PET-OMat-S (machine-learned potential) predicts that CdGaFe6 (P4/mmm) (remark: doubtful: the cell is unstable against strain in DFT) has a second-order elastic constant C44 of 96.89 GPa and a Voigt-Reuss-Hill Poisson ratio ν_VRH of 0.322.